We ran a search for surface states (r2SCAN) on CdAlAsSe in R3m and found that its computed surface band gap is 1.61 eV.
When a chalcopyrite BeGeP2(110) slab is calculated with r2SCAN+rVV10, the surface energy σ is 1.3 J/m2.
When a Heusler Ni2NbGa(311) slab in #225 (no spin) is calculated with DFT (r2SCAN), the surface energy σ is 2.2 J/m2.
We ran r2SCAN+rVV10 on BaSb2O6 in #162 and found that its B0 is 100 GPa.
We ran DFT (r2SCAN) on LaIr4In6 in #121 and found that its mean formation energy of a set of vacancies is 1.12 eV.
We ran the RPA on formation and cohesion (on r2SCAN's orbitals) on rock-salt YBi and found that its ACFDT-RPA formation energy is -1.10 eV atom⁻¹ and its cohesive energy E_coh from ACFDT-RPA is 4.50 eV atom⁻¹. In the lab, it shows a formation enthalpy of -44 kcal/mol, or -0.954 eV/atom (NaCl type).
When Hf2Ti3Ga4 in #63 is calculated with DFT (r2SCAN) (remark: the magnetic order is undecided), the maximum atomic magnetic moment μ_max is 0.78 Bohr magnetons, the spontaneous magnetization is 0.00 T, the unsigned degree of spin polarisation at EF is 0.00 % and the energetic preference for ferromagnetism over the lowest-lying alternative ordering is -3 meV per magnetic atom.
We ran DFT (r2SCAN) on GeSi2O6 in #15 and found that its elongation of the Wulff shape is 1.59, its flatness of the equilibrium crystal shape is 1.929, its area fraction of the dominant facet family in the Wulff shape is 80 %, its area-averaged γ of the equilibrium crystal shape (ECS) is 0.88 J/m2 and its E_form (5 nm NP) is -2.449 eV atom⁻¹.
We ran an optimally tuned hybrid (PBE-based, with a spin-orbit correction) on CaAsS3 in P21/c and found that its computed Eg,dir − Eg,fund (OT hybrid functional) is 0.16 eV.
When SrLa2Fe6Si6 in #139 is calculated with DFT (r2SCAN), the maximum atomic magnetic moment μ_max is 2.44 Bohr magnetons, the spontaneous magnetization is 0.00 T, the unsigned degree of spin polarisation at EF is 0.00 % and the energetic preference for ferromagnetism over the lowest-lying alternative ordering is -17 meV per magnetic atom.
When LuAP (LuAlO3) (face: (0 0 1)) is calculated with a search for surface states (r2SCAN) (remark: may differ on a face or cut of like energy), the computed portion of the bandgap spanned by surface states is 2.65 eV, the computed extent of occupied surface states into the band gap is 0.21 eV and the computed intrusion of empty surface bands into the bulk gap is 2.43 eV.
When MgZrO3 in R3c is calculated with HSE06 (on a learned potential's structures, which DFT didn't relax again where its forces were small, with any size correction from that potential's own relaxations, and in HSE06's lattice), the copper interstitial migration energy along the most favorable pathway (HSE06) is 1.495 eV.
When ZnGaSbTe in #160 is calculated with r2SCAN+rVV10, the volume is 28 Å3/atom.
We ran RPBE on a Hf3CuO(010) slab in #63 and found that its adsorption energy of atomic nitrogen at the GGA-RPBE level is -2.96 eV.
When Co6AlGe in P4/mmm is calculated with DFT (PBEsol), the modulus of elasticity in shear is 67 GPa and the Young's modulus of elasticity is 182 GPa.
We ran DFT (r2SCAN) on a LuNiGa4(150) slab in #63 (no spin) and found that its E_vac − EF is 4.2 eV.
When Ca2NiCoSi4O12 in #5 is calculated with r2SCAN+U, the crystal density is 3.78 g/cm3 and the signed distance to the hull of all other phases (positive above) is 0 meV atom⁻¹.
When monoclinic RbTaO3 is calculated with r2SCAN+rVV10, the hole polaron level above the VBM is 2.05 eV, the hole self-trapping energy is 0.81 eV and the depth of the self-trapped hole level on O is 2.05 eV.
When a Co_{i} center in Ni5B2 in #15 is calculated with DFT (r2SCAN), the interstitial cobalt binding energy is -2.85 eV, the relaxation volume Ω_rel of an interstitial cobalt atom is 13.5 Å3 and the ΔM_tot of the cell on adding one Co atom is 3.42 Bohr magnetons.
We ran hybrid DFT (HSE06) on Cs2HgGeTe4 in #121 and found that its computed electronic band gap is 1.2 eV.
When Sr8CaHg7S16 in #2 is calculated with DD-RSH-CAM with spin-orbit coupling, the computed electronic band gap is 3.5 eV.
We ran DFT (r2SCAN) on a He_{i} center in ordered TiGe0.5Si1.5 in #59 and found that its interstitial helium binding energy is -3.84 eV, its relaxation volume Ω_rel of an interstitial helium atom is 14.6 Å3 and its ΔM_tot of the cell on adding one He atom is 0.00 Bohr magnetons.
When HfAsSe in #71 is calculated with DFT (r2SCAN), the crystal density is 9.14 g/cm3, the signed distance to the hull of all other phases (positive above) is 7 meV atom⁻¹, the cohesion energy is 5.14 eV atom⁻¹ and the total density of states (TDOS) at EF is 0.14 per eV per atom.
We ran DFT (r2SCAN) on Be2GeSiN4 in I-4 and found that its ΔHf is -1.1 eV atom⁻¹.
When a CuAuGa2Te2Se2(20-1) slab in #5 is calculated with r2SCAN+rVV10, the surface energy σ is 0.3 J/m2.
We ran r2SCAN+rVV10 on Ag3SnSe4 in I-42m and found that its elongation of the Wulff shape is 1, its flatness of the equilibrium crystal shape is 1.05, its area fraction of the dominant facet family in the Wulff shape is 42 %, its area-averaged γ of the equilibrium crystal shape (ECS) is 0.43 J/m2, its E_form (5 nm NP) is -0.104 eV atom⁻¹ and its Wulff crystal sphericity is 0.96.
We ran DFT (r2SCAN) on the (001) surface of Sc2Mg2Pd in I4/mmm and found that its E_vac − EF is 3.0 eV.
When MgCl2·2H2O in #12 is calculated with hybrid DFT (HSE06), the computed Eg^dir is 6.96 eV.
When the (010) surface of Ba3Ge2B6O16 in P-1 is calculated with DFT (r2SCAN), the surface energy σ is 0.7 J/m2.
We ran DFT (r2SCAN) on the (210) surface of Zr5Si4 in P41212 and found that its E_vac − EF is 3.8 eV.
When a weberite-type Pr3NbO7(101) slab is calculated with the study of adsorption in HSE06+D4 (starting from r2SCAN's structures), the HSE06+D4 adsorption energy of hydrogen is 0.331 eV.
When Fe2CoPdPt4 in #99 is calculated with DFT (r2SCAN), the ΔHf is -0.2 eV atom⁻¹.